Computed values

Mg on Si's site next to S on O's site in alpha-quartz SiO2 (P3221) (charge +1, spin 1/2, about C1 symmetry, nucleus: O with 2 Si at 1.62 Å, 2.95 Å from the atom with the most spin) was studied in r²SCAN on HSE06 geometries (remark: this charge is never the stable one), where its quadrupole coupling eQVzz/h of ¹⁷O equals -5.24 MHz and its net spin on the atom (in its Voronoi cell) equals 0.022 electrons.

A Zn atom (bonded to 2 C, and to 2 Cu of the surface) of intact adsorbed ZnEt2 on adsorbate-free Cu (111) facet (at a coverage of 0.67/nm²) was studied in RPBE ΔSCF on r²SCAN+rVV10 geometries (remark: not checked against measurements; at best metastable, as a reacted form is lower), where its core-level Zn 2p3/2 binding-energy shift (relative to Zn bonded to 2 C in gaseous ZnEt2, after adding the adsorbate-free surface's work function) equals -2.49 eV.

Al(N(CH3)2)2Cl* → Al(N(CH3)2)Cl* + N(CH3)2* on the Al-terminated NiAl(100) surface was studied in optB88-vdW//rev-vdW-DF2 (remark: the same calculation in rev-vdW-DF2 missed its lab check), where its activation barrier from the adsorbed reactant equals 0.84 eV and its energy of the transition state relative to the gas-phase reactant equals -2.84 eV.

Within HSE06, the (N_{O}–N_{O}) defect complex in sinoite (Si2N2O) (charge -1, spin 1/2, about Cs symmetry, nucleus: N with 3 Si at 1.72 to 1.73 Å, 2.76 Å from the atom with the most spin, mean of 2 alike) (remark: this charge is never the stable one) is found to have a net p spin on the atom (in its PAW sphere) of 0.020 electrons.

Within r²SCAN on HSE06 geometries, the (La_{Al}–Cu_{i}) defect complex in alpha-Al2O3 (charge 0, spin 1/2, about C1 symmetry, nucleus: O with 3 Al at 1.77 to 1.87 Å and 1 La at 2.18 Å, 2.38 Å from the atom with the most spin) (remark: this charge is never the stable one; in a test radical the isotropic part was over 25% off the all-electron value) is found to have an isotropic ¹⁷O hyperfine coupling a of -93.4 MHz and an axial ¹⁷O hyperfine coupling b (A∥ = a + 2b) of -10.4 MHz.

Within rev-vdW-DF2, the band of the Si-N stretch of NH2 bonded to Si (mixed with the motion of the slab's own bonds; one mode per cell) at the reacting site before the step N-H* + SiHCl3 → N-SiHCl2* + HCl on β-Si3N4(0001) with 6.0 NH2 and 6.0 NH per nm² (1.5 nm² cell) is found to have a mean length of the stretching bonds of 1.741 Å.

Within HSE06, the (Zr_{Ga}–v_{O}) defect complex in monoclinic Ga2O3 (on a 6-coordinated Ga (⟨Ga–O⟩ = 2.00 Å) and a 4-coordinated O (⟨O–Ga⟩ = 2.01 Å), M = 1 μB (q = +2) and 0 μB (q = +1), metastable structure at q = +2, +1) (remark: one charge is never the lowest (negative U); the pair isn't bound at some charges) is found to have a transition level above valence band (+2/+1) of 2.31 eV and a transition level below conduction band (+2/+1) of 1.89 eV.

Within PBEsol on HSE06 geometries, Ca on Al's site next to Zn on Al's site in wurtzite AlN (P63mc) (charge +1, spin 3/2, about Cs symmetry, nucleus: Zn with 4 N at 1.97 to 2.07 Å, part of the defect, 3.96 Å from the atom with the most spin) (remark: a state with opposed spins is lower; the ground state is unsure) is found to have a quadrupole coupling eQVzz/h of ⁶⁷Zn of 29.9 MHz and a net spin on the atom (in its Voronoi cell) of 0.068 electrons.

Within PBE0-D3(BJ)/SMD//B3LYP-D4, aqueous HF2⁻-induced Ge–Ge bond cleavage in Ge(OGeH3)2(GeH3)–GeH3, a cluster model for germanium beneath its native oxide (adduct-free direct pathway, 1 M etchant, 3 added explicit waters) (remark: this method missed its lab check) is found to have a Gibbs energy of the reactant complex relative to the separated reactants (25 °C) of 24.3 kJ/mol, a Gibbs energy of the first intermediate relative to the separated reactants (with the bond broken and a new group on the center, 25 °C) of 113.1 kJ/mol, a Gibbs energy of the second transition state relative to the separated reactants (Ge-F forms and H transfer, 25 °C) of 125.8 kJ/mol, a Gibbs energy of the second intermediate relative to the separated reactants (with the bond broken and a new group on the center, 25 °C) of 122.2 kJ/mol and a Gibbs energy of the product complex relative to the separated reactants (25 °C) of 20.0 kJ/mol.

A Zn atom (bonded to 4 O; 2.40 Å from the defect) at interstitial H (charge -1; as a hydroxyl; nearest metals Zn at 2.3 Å, Zn at 2.4 Å, Zn at 2.6 Å, Ga at 2.8 Å and Ga at 3.5 Å) in amorphous In-Ga-Zn oxide (In:Ga:Zn = 1:2:1) was studied in r²SCAN (remark: such values missed their lab check; a learned potential made the glass; metals trap two of the electrons, and in HSE06 such forms are almost never as stable as charge +1; includes a lasting rearrangement of the glass; the sign means little, as η is near 1), where its quadrupole coupling C_Q of ⁶⁷Zn equals -20.5 MHz and its field-gradient asymmetry η equals 0.99.

Within PW6B95-D3(BJ)//ωB97X-D3(BJ), the entrance-channel complex of the gas-phase RuH2(PF3)4 + NH2 → RuH(PF3)4 + NH3 abstraction (multiplicity: doublet) (remark: not checked against measurements) is found to have an enthalpy at 298 K relative to the separated reactants of -13.6 kJ/mol.

Within r²SCAN+rVV10, monoclinic Hf0.5Zr0.5O2, space group P21/c (in-plane lattice fixed to the polar phase's (101) plane at +2% biaxial strain, most stable orientation of this phase, one Hf16Zr16O64 special quasirandom structure) (remark: not checked against measurements) is found to have an energy relative to the polar Pca21 film of 17.2 meV per formula unit.

Within PBEsol on r²SCAN geometries, a Be_{Al} center in tetragonal intermetallic TiAl3 (I4/mmm, No. 139) (most stable of the symmetry-inequivalent sites, chemical-potential limits from the pure elements or the onset of spontaneous vacancies, other compounds neglected) (remark: not checked against measurements) is found to have a solution energy (Ti-rich, Be from bulk Be) of 0.41 eV and a solution energy (Al-rich, Be from bulk Be) of 0.95 eV.

Cl on C's site next to interstitial F in 4H-SiC (P63mc) (4H polytype, charge -1, spin 1/2, on the hexagonal site of C, about C1 symmetry, nucleus: Si with 3 C at 1.83 to 1.84 Å, 1 Cl at 2.53 Å and 2 Si at 2.64 Å, with the most spin) was studied in r²SCAN on HSE06 geometries, where its net spin on the atom (in its Voronoi cell) equals 0.314 electrons.

Within HSE06 on r²SCAN geometries, an In atom (bonded to 6 O; 2.90 Å from the defect) at interstitial H (charge +1; as a hydroxyl; nearest metals In at 2.6 Å, In at 2.7 Å, In at 2.7 Å, Zn at 2.8 Å and In at 2.9 Å) in indium zinc oxide (amorphous, 2 In per 1 Zn) (remark: such values missed their lab check, which had only other elements; a learned potential made the glass; includes a lasting rearrangement of the glass) is found to have a quadrupole coupling C_Q of ¹¹⁵In of -88 MHz.

Within PBEsol, the band of the Ti-N stretch of N bonded to Hf and five Ti (mixed with the motion of the slab's own bonds; one mode per cell) at the reacting site after the step HfCl4 → HfCl3* + Cl* on adsorbate-free TiN(100) (cell covering 1.2 square nanometres) (remark: such values missed their lab check in r2SCAN+rVV10; the product may have lower forms) is found to have a harmonic wavenumber of 470 cm-1.

Randomly distributed substitutional Co on Si sites in orthorhombic cobalt silicide Co2Si (Pnma, No. 62) (defect site fraction 12.0/100 overall, 36% on Si sites, FM initial guess, static ions, mean over x, y and z) was studied in PBEsol + Kubo-Greenwood (remark: may be somewhat high, as the method gives the perfect crystal a resistivity too; unreliable and perhaps mostly an artifact, as the method gives even the perfect crystal a sizable resistivity; the host has few or slow carriers, so it may be off severalfold; functionals differ widely on it; any ferromagnetism of this host is weak, and may not be real), where its residual resistivity of one spin channel alone (spin parallel to the starting moments) equals 100 μΩ cm and its residual resistivity of one spin channel alone (spin antiparallel to the starting moments) equals 360 μΩ cm.

Gallium diffusing by the vacancy mechanism in tetragonal intermetallic Ru2Al3 (I4/mmm, No. 139) (substituting for Al, as a complex with a vacant Al site) was studied in r²SCAN, where its Bader charge of Ga (at the transition state) equals -0.06 e, its magnetic moment of Ga (at the transition state) equals 0 μB, its relaxation volume (at the transition state) equals -5.9 Å³, its shortest Ga-Ru distance (at the transition state) equals 2.50 Å and its shortest Ga-Al distance (at the transition state) equals 2.56 Å.

Within detailed balance with unit sticking on r²SCAN+rVV10//rev-vdW-DF2, CH3F on η2-CuAl(001) with mixed Al/Cu termination (cell axes ordered b < c < a) (remark: the same calculation in rev-vdW-DF2 missed its lab check on binding energies) is found to have a log10 of the desorption rate constant in s⁻¹ (200 °C) of 10.6, a log10 of the desorption rate constant in s⁻¹ (300 °C) of 11.3 and a log10 of the desorption rate constant in s⁻¹ (400 °C) of 11.7.

Within r²SCAN, platinum diffusing by the vacancy mechanism in cubic W (Pm-3n, No. 223) (substituting for W, as a complex with a vacant W site) is found to have a Bader charge of Pt (at the transition state) of -1.26 e, a magnetic moment of Pt (at the transition state) of 0 μB, a relaxation volume (at the transition state) of -6.1 Å³ and a shortest Pt-W distance (at the transition state) of 2.56 Å.

the aqueous equilibrium [NbO(C2H3O2)(OH)2(H2O)2] ⇌ [NbO(C2H3O2)(OH)3(H2O)]⁻ + H⁺ (ligand, in any protonation state: acetate) was studied in PBE0-D3(BJ)/SMD//B3LYP-D4 with no outer waters and a literature proton hydration energy (remark: the same calculation in ωB97M-V/SMD missed its lab check; the method's mean absolute error on like measurements is 4.1 log units), where its pKa at 25 °C equals 5.6.

A free-standing (110) slab, 2.91 nm thick, of cubic osmium silicide OsSi (Pm-3m, No. 221) (14-atomic-layer-thick film) was studied in RPBE on rescaled r²SCAN geometries (remark: this method missed its lab check on elements' work functions), where its work function equals 4.92 eV.

An O atom (neighbours Ga at 1.89 Å (which has 4 O), Ga at 1.93 Å (4 O), Ga at 1.94 Å (4 O); 2.34 Å from the defect) at an O vacancy (charge 0; the missing O was bonded to 2 In and 2 Ga; nearest metals In at 2.0 Å, Ga at 2.0 Å, Ga at 2.4 Å, In at 2.9 Å and In at 3.4 Å) in amorphous In-Ga oxide (In:Ga = 1:1) was studied in HSE06 ΔSCF on r²SCAN geometries (remark: not checked against measurements; a learned potential made the glass), where its core-level O 1s binding-energy shift (relative to its element's mean in the defect-free film) equals 0.99 eV.

An O atom (bonded to 2 In and 2 Zn at 1.92 to 2.10 Å) in indium zinc oxide (amorphous, 1 In per 3 Zn) (quenched, defect-free, sample ID 5) was studied in LAK on r²SCAN geometries (remark: such values missed their lab check; a learned potential made the glass), where its quadrupole coupling C_Q of ¹⁷O equals 1.98 MHz.